Simulation summary

We ran r2SCAN+rVV10 on Cs2 Nb1 Se6 Ti1 [Cm] and found that its share of Se p in the states at the Fermi level is 95 %.
When Cl2 Co1 N1 Sr2 [Immm] is calculated with r2SCAN+rVV10, the formation energy is -1.70 eV per atom.
We ran r2SCAN on Hg2 Li6 S5 [C2/m] and found that its shear modulus is 8.1 GPa and its Young's modulus is 21 GPa.
When defect chalcopyrite MgGa$_2$Se$_4$ is calculated with PBE, the volume is 26.4 Å³ per atom.
We ran PBEsol on monoclinic Tm$_2$O$_3$ and found that its density is 10.06 g/cm³. Experimentally, Tm2O3 (cubic, Ia-3) has a density of 8.77 g/cm³.
When F4 Ge1 [I-43m] is calculated with r2SCAN+rVV10, the formation energy is -2.54 eV per atom.
When Cs2 Se4 Te1 [Cmcm] is calculated with an optimally tuned hybrid (PBE-based, with a spin-orbit correction), the computed excess of the least direct gap over the band gap, by the optimally tuned hybrid is 0.06 eV.
We ran r2SCAN on ordered W$_{0.5}$Mo$_{0.5}$ [Fd-3m] and found that its density is 14.72 g/cm³, its cohesive energy is 6.80 eV/atom and its states at Fermi level is 0.51 per eV per atom.
When Ba2 Ge3 Zn1 [P6/mmm] is calculated with r2SCAN+rVV10, the net magnetic moment is 0.00 μB per atom.
We ran r2SCAN on Ga2 Ge4 Sr1 [Cmcm] and found that its computed band gap is 0.00 eV.
When Cu3 Li1 O4 [P-1] is calculated with r2SCAN, the volume is 9.9 Å³ per atom.
We ran r2SCAN on As1 Bi1 O3 [P-1] and found that its volume is 15.5 Å³ per atom.